{"compound": "Cu4CrSe4", "space_group": "I-42m", "method": "r2SCAN", "Cu–Se nearest-neighbor distance [angstrom]": 2.40, "Cr–Se nearest-neighbor distance [angstrom]": 2.42}
{"compound": "La3Ag3Ga8", "space_group": "Immm", "method": "r2SCAN", "nearest-neighbour Ga–Ga distance [angstrom]": 2.56, "Ag–Ga nearest-neighbor distance [angstrom]": 2.69, "La–Ga nearest-neighbor distance [angstrom]": 3.15}